Formula & Theory & r(Mo-O), leaving ligand, reactant geometry [angstrom] & Total WMBO to the leaving ligand & Relaxed force constant of the breaking bond [N/m] & Bader charge of the leaving ligand in the reactant [e] & non-ZPE-corrected dissociation energy to fragments in their unrelaxed geometries [kJ/mol] \\
\hline
the gas-phase reaction MoO3 → MoO2 + O & PBE0-D3(BJ) & 1.690 & 1.75 & 792 & -0.84 & 566 \\